SnNiMn (F4̄3m) by PET-OMat-S (machine-learned potential) => longitudinal speed of sound in a polycrystal 4.265 km/s, transverse speed of sound in a polycrystal 2.085 km/s, elastic Debye temperature 271.1 K
gamma′-AlNi₃ by EAM (force field) => longitudinal speed of sound in a polycrystal 6.045 km/s, transverse speed of sound in a polycrystal 3.050 km/s, elastic Debye temperature 457.4 K; vs observed: Debye temperature 360 K (X-ray diffraction)
IrCoMoGe (F4̄3m) by PET-OMat-S (machine-learned potential) => longitudinal speed of sound in a polycrystal 4.953 km/s, transverse speed of sound in a polycrystal 2.102 km/s, elastic Debye temperature 296.3 K
AgTi₂ (Cmmm) by GGA-PBEsol => longitudinal speed of sound in a polycrystal 4.849 km/s, transverse speed of sound in a polycrystal 2.050 km/s, elastic Debye temperature 271.3 K
Ag3SO4F (P-43m) by SevenNet-0 (machine-learned potential) => longitudinal speed of sound in a polycrystal 3.193 km/s, transverse speed of sound in a polycrystal 0.640 km/s, elastic Debye temperature 88.92 K
C15 Ni₂Pu by optPBE-vdW (remark: doubtful: the cell is unstable against strain in DFT) => longitudinal speed of sound in a polycrystal 3.779 km/s, transverse speed of sound in a polycrystal 1.906 km/s, elastic Debye temperature 256.7 K
NbTi₃N (Pm3̄m), on the lattice of Hf3NbN by PET-OMat-S (machine-learned potential) => longitudinal speed of sound in a polycrystal 5.216 km/s, transverse speed of sound in a polycrystal 2.814 km/s, elastic Debye temperature 359.2 K
SnAg₄Sr (F4̄3m) by GGA-PBEsol => longitudinal speed of sound in a polycrystal 3.761 km/s, transverse speed of sound in a polycrystal 1.968 km/s, elastic Debye temperature 238.8 K